- Mo in Im-3m, Ru_Mo-C_i pair, 108-site cell, d_pair = 3.56 Å, 2 host neighbors in common, CN(C–Mo) = 6: r²SCAN (remark: not checked against measurements) pair binding energy (positive when binding is favorable) 0.055 eV